[r2SCAN] sodium manganese fluoride NaMnF4 in P21/c (remark: the magnetic order is undecided): net magnetization = 0.67 μ_B/atom
[r2SCAN] MgAg3In3 intermetallic in R-3m: net magnetization = 0.00 μ_B/atom
[r2SCAN] TiNiOs intermetallic in P63/mmc: net magnetization = 0.00 μ_B/atom
[r2SCAN] PuMgSb2 in P4/nmm: net magnetization = 1.42 μ_B/atom
[r2SCAN+rVV10] WC-type TeZr: net magnetization = 0.00 μ_B/atom
[r2SCAN] Fe3InSn2 intermetallic in P6/mmm: net magnetization = 0.00 μ_B/atom
[r2SCAN] HfNiRh2 intermetallic in P4/mmm: net magnetization = 0.24 μ_B/atom
[r2SCAN] Ge3Lu8O20Pd in P1: net magnetization = 0.00 μ_B/atom
[r2SCAN+rVV10] NaLi6Sn2 intermetallic in Pnnm: net magnetization = 0.00 μ_B/atom
[r2SCAN+rVV10] CaNdBi in I4/mmm (remark: 4f moments left out; the magnetic order is undecided): net magnetization = 0.14 μ_B/atom
[r2SCAN] Fe4Ga13 in C2/m: net magnetization = 0.00 μ_B/atom
[PBEsol] hafnium iron silicide HfFeSi in Pnma: net magnetization = 0.00 μ_B/atom
[HSE06] thulium copper tungsten oxide TmCuW2O8 in P2/c (remark: 4f moments left out): net magnetization = 0.00 μ_B/atom
[HSE06] strontium iron oxide Sr2Fe2O5 in Fmmm: net magnetization = 0.00 μ_B/atom
[r2SCAN] Pt4Cu5 in I4/mmm: net magnetization = 0.00 μ_B/atom
[r2SCAN+rVV10] cesium samarium cadmium telluride CsSmCdTe3 in Cmcm (remark: 4f moments left out): net magnetization = 0.00 μ_B/atom